Calculated properties

formation of the RhF⁺/O⁻ ion pair in electron collisions with free RhOF molecules / CCSD(T)//ωB97X-D3(BJ) (remark: not checked against measurements; some of this molecule's thresholds have a large triples correction) / thermochemical threshold at 0 K 12.01 eV
the gas-phase dissociative electron attachment e⁻ + ZnHPh → ZnPh + H⁻ / r²SCAN-D4//ωB97X-D3(BJ) (remark: not checked against measurements) / thermochemical threshold at 0 K 2.61 eV
gas-phase DEA reaction CFClI + e⁻ → CClI⁻ + F / B2GP-PLYP-D3(BJ)//ωB97X-D3(BJ) (remark: not checked against measurements) / thermochemical threshold at 0 K 2.30 eV
gas-phase dissociative ionization e⁻ + ZrCl3(NHMe) → ZrCl3⁺ + NHMe + 2 e⁻ / r²SCAN-D4//ωB97X-D3(BJ) (remark: not checked against measurements) / thermochemical threshold at 0 K 11.65 eV
gas-phase dissociative electron attachment e⁻ + Al(nPr)Cl → Al(nPr) + Cl⁻ / PBE0-D3(BJ)//ωB97X-D3(BJ) (remark: not checked against measurements) / thermochemical threshold at 0 K 0.30 eV
gas-phase dissociative ionization e⁻ + Ni(NMe2)2 → Ni(NMe2)⁺ + NMe2 + 2 e⁻ / PBE0-D3(BJ)//ωB97X-D3(BJ) (remark: not checked against measurements; a ground state's spin is unsure) / thermochemical threshold at 0 K 9.55 eV
the gas-phase dissociative ionization e⁻ + GaHBr2 → GaBr2⁺ + H + 2 e⁻ / r²SCAN-D4//ωB97X-D3(BJ) (remark: not checked against measurements) / thermochemical threshold at 0 K 11.01 eV
dissociative ionization of gas-phase WClBr4 by electron impact to give WClBr3⁺ + Br + 2e⁻ / ωB97M-V//ωB97X-D3(BJ) (remark: not checked against measurements) / thermochemical threshold at 0 K 9.89 eV